Simulation summary

At the hybrid DFT (HSE06) level, interstitial C near the interface of SiO2 on 4H-SiC(1-100) (0.6 Å into the amorphous SiO2 from interface 2, bonded to 1 O + 1 Si at charge +2, bonded to 3 Si at charge -2) (remark: one site in one model) shows a net spin polarization N↑ − N↓ in charge state -1 of 1 μB, a nearest-neighbour distance of the C atom (C–O), q = -1 of 1.331 angstrom, an IAO partial charge on C (charge state -1) of -0.44 e and a highest Hirshfeld atomic spin density, on C, q = -1 of 0.51 μB.